DFT results

NaLaTi<sub>2</sub>O<sub>6</sub> (sodium lanthanum titanate) in Pmn2<sub>1</sub>; r²SCANh; calculated VBM–CBM gap: 3.45 eV
CdF<sub>2</sub>·2H<sub>2</sub>O in I-4m2; r²SCAN+D4; V/N: 9.2 Å³ per atom
ZnCa<sub>2</sub>Ba<sub>6</sub>Se<sub>3</sub>O<sub>18</sub> in P-3m1, (0001) slab; r2SCAN; surface energy γ: 0.85 J m-2
LuZn8Co15S32 in R3m; r2SCAN; modulus of rigidity: 55 GPa; Young modulus: 140 GPa
Tc<sub>2</sub>CaGe<sub>2</sub> in I4/mmm; r2SCAN; mass density: 6.88 g cm⁻³; signed distance to the hull of all other phases (positive above): 55 meV/atom; cohesive energy: 4.82 eV per atom; density of states at the Fermi energy: 0.53 per eV per atom
Sc<sub>9</sub>Ba<sub>17</sub>Li<sub>9</sub>KSi<sub>18</sub> in Pmm2, (001) slab; r²SCAN+rVV10; surface energy γ: 0.39 J m-2
AgYF<sub>4</sub> in P3; an optimally tuned hybrid (PBE-based, with a spin-orbit correction); calculated optimally tuned hybrid-functional separation between the lowest direct gap and the fundamental gap: 0.03 eV
AgNbMoS4 in Cmcm; r²SCAN+rVV10; net magnetic moment μ: 0.00 μB per atom